Calculated properties

Compound & Space group & System & Functional & Remark & Result \\
\hline
ethanol adsorbed on clean Cu(111) & - & coverage 1.14 × 10¹⁴ cm⁻², molecular state & vdW-DF2 & - & shortest bond from adsorbate O to surface Cu 2.38 Å \\
Ta-substituted β-Ga2O3 (C2/m, Ta on Ga sites, Ta/(Ta+Ga) = 8.33 at.%, 3.2×10²¹ cm⁻³) & - & r2SCAN cell dimensions of the dopant-free crystal, periodic neutral dopants on 6-coordinate sites with O ligands, spin-orbit effects excluded & HSE06 on r2SCAN geometries & this method missed its lab check; dopant states pin the Fermi level, so the carrier count is an estimate & rise of the absorption edge (undoped host with as many electrons in rigid bands) 1.573 eV; optical effective mass (undoped host with as many electrons in rigid bands) 0.498 m_e; unscreened plasma energy (undoped host with as many electrons in rigid bands) 2.37 eV \\
Si_3≡C• defect near the interface of SiO2 on the polar faces of 4H-SiC & - & 0.8 Å into the 4H-SiC from interface 2, the C face, (000-1), of 4H-SiC against SiO2, total charge 0, reaction: C• + HF → C-F + H & HISS & one path at one site in one model; not checked against measurements & forward barrier 3.12 eV; reverse barrier 1.09 eV; reaction energy (final less initial state) 2.03 eV \\
the gas-phase dissociative electron attachment e⁻ + Sn(O)H → SnO + H⁻ & - & - & CCSD(T)//ωB97X-D3(BJ) & not checked against measurements & thermochemical threshold energy at 0 K -0.13 eV \\
interfacial fluorine interstitial in coincidence-matched NiAl(110)/Ru(0001) & - & 8:15 surface-cell matching with a 30° twist, ruthenium strained in plane by -0.2% and -2.2%, one interstitial solute per 0.93 nm² at its most stable site & DFT-r2SCAN & not checked against measurements; an idealized interface, with no sites tried inside the Ru & segregation energy from an interstitial site in bulk NiAl (negative if bound) -0.85 eV \\
gaseous (tert-butyl)arsine (AsH2(tBu)) & - & C atom (bonded to 3 H and C; one of 3 alike), gas phase, single molecule & RPBE ΔSCF on r2SCAN+rVV10 geometries & its lab check passed, but lacked some of these elements & core-level C 1s binding energy (from the vacuum level, calibrated to one measured line) 290.46 eV; core-level C 1s binding-energy shift (relative to C bonded to 4 H in gaseous CH4) -0.38 eV \\
the reaction cyclo[C(CH2CH3)CH2CH2CH2CH]* → cyclo[C(CH2CH3)CH2CH2CHCH]* + H* on Si-terminated IrSi(011) (axes b < a < c) & - & - & harmonic transition-state theory on rev-vdW-DF2 & this method missed its lab check on barriers & log10 of the forward rate constant in s⁻¹ (200 °C) 7.1; log10 of the forward rate constant in s⁻¹ (300 °C) 8.2; log10 of the forward rate constant in s⁻¹ (400 °C) 9.0; log10 of the backward rate constant in s⁻¹ (300 °C, per site at unit coverages) 5.0; log10 of the reaction probability per collision from the gas (300 °C) -0.3 \\
titanium-doped ZrO2, monoclinic P21/c polymorph, 6.25% cation-site doping & - & relaxed lattice parameters and positions (zero stress), one Zr30Ti2O64 SQS, no configurational averaging & DFT-PBEsol & not checked against measurements & shortest edge of the pseudocubic cell 5.108 Å; middle edge of the pseudocubic cell 5.190 Å; longest edge of the pseudocubic cell 5.286 Å \\
interstitial F at the coincidence interface of Si-terminated CoSi2(111) with two sheets of graphene & - & solute density one per 1.10 nm², 3:7 coincidence cell, 10.9° rotation, graphene strained by 0.1% and 0.1% & r2SCAN+rVV10 & not checked against measurements; an idealized interface, with no sites tried inside the graphene & free-surface segregation energy from an interstitial site in bulk CoSi2 (negative if bound) (solute on the graphene fracture surface) -1.08 eV \\
P42/nmc tetragonal HfO2, Ca on 3.12% of cation sites, compensating O vacancies on 1.56% of O sites & - & Hf31CaO63 SQS supercell, one configuration, matched to the polar phase's (001) plane at -1% biaxial strain, own lowest-energy orientation & HSE06 on r2SCAN+rVV10 geometries & the same calculation in r2SCAN+rVV10 missed its lab check & energy relative to the polar Pca21 film 56.5 meV per formula unit \\
amorphous Si3N4 surface with 4.3 NH2 nm⁻² and 4.3 NH nm⁻² & - & dicarbonyl(cyclopentadienyl)(ethyl)ruthenium adsorbed on a full inhibitor layer of acetylacetone (enol) (bound by Hacac + NH2* → C5H7O2* + NH3; 3.4 per nm²), less one molecule per cell,, 1.16 nm² of surface per supercell & transition-state theory on optB88-vdW//r2SCAN+rVV10 & not checked against measurements; one patch of a glass that a learned potential made; the slab has a lower form; with estimated vibrations & Arrhenius activation energy of molecular desorption (250 °C) 1.03 eV; log10 of the rate constant of molecular desorption in s⁻¹ (150 °C) 5.7; log10 of the rate constant of molecular desorption in s⁻¹ (250 °C) 8.0; log10 of the rate constant of molecular desorption in s⁻¹ (350 °C) 9.6 \\
Si(110), with one H on each top Si atom & - & methylsilane adsorbed, 1.25 nm² cell, gas at 10 Pa & transition-state theory on optB88-vdW//r2SCAN+rVV10 & not checked against measurements & log10 of the equilibrium fractional coverage by the intact molecule, ignoring reactions (250 °C) -8.2 \\
pseudomorphic Co on Al(100) & - & 1 monolayer & r2SCAN+rVV10 & - & work function 4.14 eV; shortest distance from the first layer to substrate Al 2.51 Å; magnitude of the top layer's Hirshfeld spin moment per atom 1.72 μB; top layer's d-band centre relative to the Fermi level -1.58 eV \\
WO3 & No. 14 & carbon-for-oxygen substitution, site 4e (2 × W, mean bond length 1.97 Å) & DFT-HSE06 & not converged with the cell's size; a lower state may be missing; an unsure finite-size correction & zero phonon line (hole capture at charge +5) 2.62 eV; relaxation energy (hole capture at charge +5) 0.63 eV; mean phonon energy (hole capture at charge +5) 75 meV; classical barrier to nonradiative capture (hole capture at charge +5) 1.55 eV; emission peak if radiative (hole capture at charge +5) 1.98 eV; emission width at 300 K (hole capture at charge +5) 0.54 eV \\
process NBr2(g) + e⁻ → NBr(g) + Br⁺(g) + 2e⁻ & - & - & CCSD(T)//ωB97X-D3(BJ) & not checked against measurements & thermochemical threshold energy at 0 K 13.20 eV \\
a-In–Ga–Zn–O with cation ratio In:Ga:Zn = 4:2:3 & - & In atom (bonded to 6 O at 2.08 to 2.39 Å), defect-free, melt-quenched sample 3 & DFT-r2SCAN & such values missed their lab check, which had only other elements; a learned potential made the glass & quadrupole coupling C_Q of ¹¹⁵In -311 MHz; field-gradient asymmetry η 0.49 \\
reaction of the HF2⁻ anion with VO(OH)2–OVO(OH)2 (model compound for V2O5) that cleaves the V–O linkage in water & - & extra explicit waters: 3, etchant: 1 M, path: new group binds to the metal first & r2SCAN-D4/SMD//B3LYP-D4 & this method missed its lab check; the metal has fewer neighbors than in many solids, so may react far more easily than its film; the metal may hold too few waters; ωB97M-V's barriers on metals are below measured ones; forms with a further bridge, which can be much lower, were left out & Gibbs energy barrier at 25 °C (largest rise from the reactants or any minimum reached first) 25.4 kJ/mol; log10 of the Eyring rate per bond in s⁻¹ (25 °C, 1 mol/L of etchant) 8.3 \\
rs-GaN with 12.5% Ti and 4.17% charge-compensating vacancies on the cation sites & - & relaxed lattice parameters and positions (zero stress), one Ga40Ti6N48 SQS, no configurational averaging & r2SCAN+rVV10 & - & volume per cation site 18.74 Å³ \\
bare Ru(0001) & - & N atom (in NH; bonded to H, and to 3 Ru of the surface) of the adsorbed product of the step NH2* → NH* + H* (earlier: NH2 is adsorbed alone), coverage 0.99 per nm² & PBEsol ΔSCF on r2SCAN+rVV10 geometries & the product may have lower forms & core-level N 1s binding energy (from the Fermi level, calibrated to one measured line) 397.86 eV \\
substitutional Cu on the Ni site 0.7 Å below the Ni-terminated δ-Ni2Si(100) surface & - & b < a < c setting & rev-vdW-DF2 & - & height of Cu above the clean surface's top atoms -0.41 Å; displacement of Cu from the lattice site 0.26 Å; distance from Cu to the nearest Si 2.32 Å; distance from Cu to the nearest Ni 2.49 Å; Bader charge of Cu -0.13 e; largest displacement of a host atom 0.11 Å \\
the reaction MoOF* → MoO* + F* on Mo(110) & - & - & harmonic transition-state theory on RPBE//rev-vdW-DF2 & - & log10 of the forward rate constant in s⁻¹ (200 °C) 2.8; log10 of the forward rate constant in s⁻¹ (300 °C) 4.5; log10 of the forward rate constant in s⁻¹ (400 °C) 5.7; log10 of the backward rate constant in s⁻¹ (300 °C, per site at unit coverages) 11.0 \\
gaseous AlCl(NCO) & - & name: chloro(isocyanato)aluminium & ωB97X-D3(BJ) & - & zero-point energy 0.408 eV; lowest harmonic wavenumber 49 cm-1; highest harmonic wavenumber 2365 cm-1 \\
gaseous SiH2(OiPr)⁻ & - & singlet, anion of: dihydrido(isopropoxo)silicon & ωB97X-D3(BJ) & - & Si-H distance (center to ligand) 1.559 Å; Si-O distance 1.747 Å; H-Si-H angle 92 degrees; smallest H-Si-O angle 98 degrees; largest H-Si-O angle 99 degrees \\
m-HfO2 & - & calcium-for-hafnium substitution next to a nitrogen-for-oxygen substitution, C1-symmetric defect at the 3-fold O site, q = +1 & PBEsol at r2SCAN's lattice & - & bond length N-O (at the defect) 1.268 Å \\
HfZrO4 & Cmmm & Si on Hf's site & r2SCAN with HSE06 band edges + a polaron self-interaction correction & such peaks were too low in GaN & emission peak if radiative (electron capture at charge +1) 3.16 eV \\
gas-phase reaction MoO2Cl2(AsH3) → MoO2Cl2 + AsH3 & - & - & PBE0-D3(BJ) & - & Mo-As distance to the leaving ligand in the reactant 3.167 Å; total Wiberg-Mayer bond order to the leaving ligand 0.16; relaxed force constant of the bond that breaks 7 N/m; Bader charge on the leaving ligand in the reactant 0.08 e; electronic dissociation energy to unrelaxed fragments 33 kJ/mol \\
Ag–Cd pair (neutral atoms, isolated) & - & lowest-lying state found, measured from the free-atom dissociation limit & scalar-relativistic PBE0 & not checked against measurements & interaction energy (1.4 Å apart) 47.66 eV; interaction energy (1.5 Å apart) 30.79 eV; interaction energy (1.6 Å apart) 19.77 eV; interaction energy (1.8 Å apart) 7.878 eV; interaction energy (2 Å apart) 2.811 eV; interaction energy (2.2 Å apart) 0.694 eV \\
am-InGaZnO4 & - & O atom (neighbours Zn at 1.97 Å (which has 4 O), Zn at 2.04 Å (3 O), Zn at 2.07 Å (4 O), In at 2.13 Å (5 O); 2.78 Å from the defect) at an O vacancy (charge 0; the missing O was bonded to 1 Ga and 2 Zn; nearest metals Zn at 1.6 Å, Ga at 1.7 Å, Zn at 1.8 Å, Zn at 2.7 Å and Zn at 3.3 Å), spectrum broadened by 1 eV, photon energies calibrated using the experimental ZnO peak & r2SCAN with a full core hole & such values missed their lab check; a learned potential made the glass & onset of the O K-edge absorption (where the cross-section reaches 0.25 Mb) 532.11 eV; centroid of the O K-edge absorption (over 528 to 548 eV) 538.37 eV; peak energy of the O K-edge absorption (1st of 5 peaks) 533.4 eV; peak energy of the O K-edge absorption (2nd of 5 peaks) 534.8 eV; peak energy of the O K-edge absorption (3rd of 5 peaks) 537.1 eV; peak energy of the O K-edge absorption (4th of 5 peaks) 543.9 eV \\
gas-phase DEA channel Ta(CF3)F4 + e⁻ → TaF4 + CF3⁻ & - & - & ωB97M-V//ωB97X-D3(BJ) & not checked against measurements & thermochemical threshold energy at 0 K 0.93 eV \\
gaseous SiMe2(NEtMe) & - & name: (ethylmethylamido)dimethylsilicon & ωB97M-V//ωB97X-D3(BJ) & - & Si 3p share of the extra electron's orbital in the relaxed anion 60 %; Si 3s share of the extra electron's orbital in the relaxed anion 20 %; C 2p share of the extra electron's orbital in the relaxed anion 7 %; H 1s share of the extra electron's orbital in the relaxed anion 7 %; root-mean-square radius of the extra electron's orbital in the relaxed anion 1.9 Å \\
zinc-blende GaP & F-43m & B on P's site, charge -2, no free-carrier scattering, 1e20 defects/cm³ & PBEsol (partly with r2SCAN force constants) + T-matrix and Boltzmann transport & the same calculation in r2SCAN missed its lab check on dopants that give free carriers & lattice thermal conductivity at 300 K (with only the defect's mass change) 89.6 W/(m K) \\
an adatom of Ti on free-standing monolayer SnS (puckered) & - & - & r2SCAN+rVV10 & the same atoms are lower as another defect; one charge is never the lowest in HSE06 (negative U); such values missed their lab check & transition level above valence band (+1/0) 1.16 eV; transition level below conduction band (+1/0) 0.71 eV; transition level relative to the vacuum level (+1/0) -3.80 eV \\